DFT-LDA predicts that Al5As2P2Sb (space group Imm2) (remark: doubtful: it includes the strain energy of another functional's geometry) has a formation energy of -0.44 eV per atom.

MACE-MPA-0 (machine-learned potential) gives Ag4Cu (space group No. 63) a formation energy of 0.06 eV per atom.